## CsRbHCl in R3m, +0.8% biaxial strain in the (0001) plane
MS-PBEl results
calculated electronic band gap: 3.87 eV

## Hf3TiRh4Sb4 in P-43m
PET-OMat-S (machine-learned potential) results
bulk modulus K: 133 GPa

## Cu$_2$ZnSiS$_2$Te$_2$ in C2
PBEsol results
average volume per atom: 21.4 A^3/atom

## CoCN$_2$ in P6$_3$/mmc, -1% biaxial strain in the (0001) plane
PBEsol results
average volume per atom: 8.4 A^3/atom